DFT results

| Compound | Symmetry | System | Functional | Remark | Result |
|---|---|---|---|---|---|
| rubidium aluminum antimonide (Rb6AlSb3) | No. 11 | at 300 K | r²SCAN+rVV10 | - | force from third-order IFCs as % of that from second-order IFCs at classical thermal displacements 25; four-phonon share of heat-carrying phonon scattering in per cent 17; 100 × κ_C/(κ_P + κ_C) 35 |
| barium magnesium copper phosphide (Ba3Mg2Cu2P4) | No. 164 | at 600 K | r2SCAN | - | 50% quantile of the κ_L-weighted phonon frequency distribution for a 100 nm grain size 73 cm⁻¹; 90% quantile of the κ_L-weighted phonon frequency distribution for a 100 nm grain size 211 cm⁻¹ |
| CaMgGeO4 | No. 62 | at 600 K | r2SCAN | - | median phonon mean free path for heat conduction 18 nm; κ-weighted median phonon speed 3.5 km s⁻¹; median relaxation time of heat-carrying phonons 4.5 ps |
| sodium gallium chromium oxide (NaGaCr2O8) | No. 12 | conduction-band electrons | HSE06 with spin–orbit coupling | - | peak thermoelectric power factor per relaxation time at 300 K 13 ×10¹⁰ W/(m K² s); peak thermoelectric power factor per relaxation time at 600 K 24 ×10¹⁰ W/(m K² s); peak thermoelectric power factor per relaxation time at 900 K 29 ×10¹⁰ W/(m K² s) |
| magnesium cadmium telluride (Mg3CdTe4) | No. 115 | at 300 K | r²SCAN+rVV10 | - | median phonon mean free path for heat conduction 120 nm; κ-weighted median phonon speed 1.8 km s⁻¹; median relaxation time of heat-carrying phonons 72 ps |
| chromium nitride (CrN) | No. 194 | at 600 K | r2SCAN | - | force from third-order IFCs as % of that from second-order IFCs at classical thermal displacements 17; four-phonon share of heat-carrying phonon scattering in per cent 10; 100 × κ_C/(κ_P + κ_C) 1 |
| FeSi4As4 | No. 1 | - | r2SCAN | without LO-TO splitting | ω_max(Γ) 427 cm⁻¹ |
| barium iron fluoride (BaFeF5) | No. 14 | - | r²SCAN+U | without LO-TO splitting | ω_max(Γ) 568 cm⁻¹ |
| VP2O7 | No. 43 | at 300 K | r²SCAN+U | - | force from third-order IFCs as % of that from second-order IFCs at classical thermal displacements 13; four-phonon share of heat-carrying phonon scattering in per cent 25; 100 × κ_C/(κ_P + κ_C) 18 |
| BiGaSe3 | Ama2 | - | r²SCAN with spin–orbit coupling | The undoped crystal's own electrons and holes change the coefficient by 10 μV/K or more up to 10¹⁸ per cm³ at 900 K, and the second set's often at heavier doping and lower temperature too. Those values hang on the gap, and on giving electrons and holes the same relaxation time. r2SCAN usually makes a gap too narrow. HSE06 gives these bands a gap of 1.48 eV | Seebeck coefficient S (undoped, DOS scattering, 600 K) -947 μV/K; Seebeck coefficient S (undoped, DOS scattering, 900 K) -602 μV/K |
| LiLa2HO3 | No. 71 | valence-band holes | HSE06 with spin–orbit coupling | - | thermopower at 600 K for a doping level of 1e+18 cm⁻³ 632 μV/K; thermopower at 600 K for a doping level of 1e+19 cm⁻³ 434 μV/K; thermopower at 600 K for a doping level of 1e+20 cm⁻³ 236 μV/K; thermopower at 600 K for a doping level of 1e+21 cm⁻³ 59 μV/K |
| C10H12CdN4O4 | P-1 | - | r²SCAN+rVV10 | - | vibrational Helmholtz free energy at 50 K 200 meV/atom; vibrational Helmholtz free energy at 100 K 198 meV/atom; vibrational Helmholtz free energy at 200 K 192 meV/atom; vibrational Helmholtz free energy at 298 K 182 meV/atom; vibrational Helmholtz free energy at 600 K 131 meV/atom; vibrational Helmholtz free energy at 1000 K 25 meV/atom |
| ScVCo2Sb2 | Pmn21 | - | r2SCAN | without LO-TO splitting | ω_max(Γ) 316 cm⁻¹ |
| Mg2CdZnO4 | I-42m | - | r2SCAN | - | closest Mg–O contact distance 1.98 Å; closest Zn–O contact distance 1.98 Å; closest Cd–O contact distance 2.19 Å |
| aluminum vanadium oxide (AlV2O4) | No. 141 | - | r²SCAN+U | - | closest Al–O contact distance 1.78 Å; closest V–O contact distance 2.06 Å |
| scandium indium sulfide (ScIn3S6) | No. 146 | conduction-band electrons | r²SCAN with spin–orbit coupling | - | thermopower at 300 K for a doping level of 1e+18 cm⁻³ -439 μV/K; thermopower at 300 K for a doping level of 1e+19 cm⁻³ -246 μV/K; thermopower at 300 K for a doping level of 1e+20 cm⁻³ -90 μV/K; thermopower at 300 K for a doping level of 1e+21 cm⁻³ -58 μV/K |